r2SCAN ΔSCF on r2SCAN+rVV10 geometries run on hydroxyl-covered wurtzite-type ZnO(0001) bearing 5.6 bridge-bonded OH groups per square nanometer, surface Zn atom (bonded to 3 O, and to O of the adsorbate; 1.4 Å below the adsorbate-free surface's top heavy atom) beside the adsorbed product of the step O-GaEt2* + H2O → O-GaEt(OH)* + C2H6 (earlier: GaEt3 binds at O-H and loses Et as C2H6), coverage = 0.92/nm2 (remark: its lab check passed, but had no case like this; the slab has an unscreened polarization field; the slab's own field lowers the top's lines by roughly 0.2 eV against the substrate's; its calibration, in a metal, may not carry over; the product may have lower forms) finished: Zn 2p3/2 core-level binding energy (CLBE, from the surface's pre-adsorption vacuum level, aligned to one measured peak) = 1024.01 eV
PBEsol ΔSCF on r2SCAN+rVV10 geometries run on bare amorphous InGaZnO4, surface Zn atom (bonded to 3 O, and to N of the adsorbate; 1.5 Å below the adsorbate-free surface's top heavy atom) beside intact adsorbed SiMe3(NMe2), coverage 0.86 per nm² (remark: its lab check passed, but had no case like this; one small patch, and a learned potential made the glass; its calibration, in a metal, may not carry over) finished: Zn 2p3/2 core-level binding energy (CLBE, from the surface's pre-adsorption vacuum level, aligned to one measured peak) = 1027.19 eV